DFT results

Calculations on tetragonal PdNbTiHf [#99] with AM05+SOC yield a DOS near E$_F$ (about ±0.2 eV) of 0.853 states/eV per atom and a mean Fermi velocity ⟨v$_F$⟩ of 3.740 10⁵ m/s. With HSE12s, we obtain for monoclinic NiTa$_5$ [#12] a DOS near E$_F$ (about ±0.2 eV) of 0.605 states/eV per atom. With DFT (PBEsol), we obtain for tetragonal RhMnHf$_2$ [#123] a DOS near E$_F$ (about ±0.2 eV) of 0.278 states/eV per atom, a VRH shear modulus G of 80.39 GPa, a polycrystalline Young's modulus (Hill) of 211.8 GPa, an elastic tensor component C$_{11}$ of 337.2 GPa, an elastic tensor component C$_{12}$ of 115.0 GPa and an elastic tensor component C$_{13}$ of 124.8 GPa. With vdW-DF-cx, we obtain for hexagonal ordered NbSe$_{0.75}$S$_{0.25}$ [#187] (external pressure of 5 GPa) (remark: doubtful: the average over energy may be far from the value at the Fermi level itself, and can even change the other way) a DOS near E$_F$ (about ±0.2 eV) of 0.526 states/eV per atom. With HISS, we obtain for hexagonal TiZrNSe [#187] a DOS near E$_F$ (about ±0.2 eV) of 0.327 states/eV per atom. With r2SCAN meta-GGA, we obtain for trigonal CoHf$_2$ [#164] (remark: doubtful) a DOS near E$_F$ (about ±0.2 eV) of 0.746 states/eV per atom. Calculations on orthorhombic PdNO$_2$Br$_6$ [#65] (external pressure of 1.5 GPa) with HLE17 yield a DOS near E$_F$ (about ±0.2 eV) of 1.204 states/eV per atom. Calculations on tetragonal Sn$_4$Cu$_2$Fe [#139] with WC+SOC yield a DOS near E$_F$ (about ±0.2 eV) of 0.479 states/eV per atom. With r2SCAN+rVV10, we obtain for NbMo2Se2Te4 [P3m1] (at 4.5 GPa) a DOS near E$_F$ (about ±0.2 eV) of 0.403 states/eV per atom. Calculations on orthorhombic ordered Ba$_{0.5}$Ca$_{0.5}$Au$_2$Si$_2$ [#65] with HSE06 hybrid DFT yield a DOS near E$_F$ (about ±0.2 eV) of 0.278 states/eV per atom. With DFT-LDA, we obtain for hexagonal Ta$_2$ZrC [#194] (using the ZrW$_2$C cell parameters) a DOS near E$_F$ (about ±0.2 eV) of 0.877 states/eV per atom. With HSE03+SOC, we obtain for orthorhombic W$_3$TaN$_4$ [#38] a DOS near E$_F$ (about ±0.2 eV) of 0.393 states/eV per atom.